Simulation summary

Crystal & Space group & Functional & Polycrystalline P-wave velocity V$_{P}$ [km s⁻¹] & Transverse elastic wave velocity v$_{t}$ of the polycrystalline material [km s⁻¹] & Θ$_{D}$ (elastic) [K] \\
\hline
MoAs$_{23}$Te$_{12}$Se$_{24}$ & P1 & r2SCAN+rVV10, from the elastic constants & 3.04 & 1.82 & 194 \\
Rh$_{2}$Ge$_{3}$Te$_{3}$ & R$\bar{3}$ & r2SCAN+rVV10, from the elastic constants & 4.97 & 2.91 & 340 \\